r²SCAN gives the recoil ejection of Si(OH) from the surface of Si0.5Ge0.5(100), with OH on each dimer's Si and H on its Ge, on alternate sides of the row (kick along the outward normal to the group Si(OH) as a whole, which has 3 Si-Ge bonds to the surface and whose Si lies 2.10 Å below the highest atom, 1.22 nm² cell at 0 K) an average Si-Ge bond length to the surface before the kick of 2.41 Å, a Si-O bond distance internal to the group, pre-kick of 1.66 Å, an O-H bond distance internal to the group, pre-kick of 0.96 Å and a group Bader charge q_Bader before recoil of 0.36 e.